Calculated properties

orthorhombic Ag₂YLaO₂ in Imma, orthorhombic by LAK (remark: doubtful: it includes the strain energy of another functional's geometry) → energy of mixing ΔE_mix (reference states: LaAgO and YAgO, both in space group P4/nmm) 10.21 meV per atom